DFT results

| compound | space group | method | G [GPa] | elastic modulus [GPa] | Poisson's ratio | theoretical density [g/cm^3] | modulus of hydrostatic compression [GPa] | universal elastic anisotropy index | experiment |
|---|---|---|---|---|---|---|---|---|---|
| DyTiO3Cl | C2/m | r²SCAN | 44.4 | 117 | 0.31 | 5.47 | 99.4 | 0.59 | - |
| Ti8Ge2Sb | C2/m | r²SCAN | 54.6 | 142 | 0.30 | 5.82 | 120 | 1.6 | - |
| La6IrTe2 | P-62m | r2SCAN+rVV10 | 29.3 | 74.1 | 0.26 | 7.77 | 52.5 | 0.17 | - |
| Y2ZrS5 | Pnma | r²SCAN | 48.0 | 122 | 0.27 | 4.36 | 89.3 | 0.09 | - |
| Pt(NH3)2Cl2 | P-1 | r2SCAN+rVV10 | 8.8 | 23.0 | 0.31 | 4.01 | 19.8 | 2.6 | density = 3.738 g/cm³ (cis) |
| Li8GeO6 | P63cm | r²SCAN | 56.7 | 138 | 0.22 | 2.69 | 81.3 | 0.05 | - |
| TiSbTe4 | C2/m | r2SCAN+rVV10 | 14.1 | 37.0 | 0.31 | 6.25 | 28.0 | 2.9 | - |
| ordered Hf0.5Zr1.5Zn | P4/mmm | r²SCAN | 39.9 | 106 | 0.33 | 8.07 | 106 | 4.4 | - |
| GdOs2B2 | Fddd | r²SCAN | 63.5 | 173 | 0.36 | 12.6 | 207 | 1.0 | - |
| C15 LaRh2 | - | r²SCAN | 45.2 | 123 | 0.36 | 10.2 | 146 | 0.68 | - |
| CaPdGe2 | Cmcm | r²SCAN | 28.0 | 75.2 | 0.34 | 6.01 | 76.1 | 0.67 | - |
| CoHfF6 | R-3 | r2SCAN+U | 22.2 | 41.2 | -0.07 | 4.92 | 8.1 | 4.8 | - |
| Sr2Pt4Si2As | I-4m2 | r²SCAN | 43.4 | 116 | 0.33 | 10.1 | 113 | 0.63 | - |
| Zr4AuIn3 | P4/mmm | r²SCAN | 52.8 | 136 | 0.29 | 8.83 | 108 | 0.76 | - |
| MoCrAl | I4mm | r²SCAN | 107 | 262 | 0.22 | 6.78 | 159 | 0.14 | - |
| La2HfN2Te2 | I4/mmm | r²SCAN | 47.3 | 112 | 0.19 | 7.66 | 35.2 | 4.0 | - |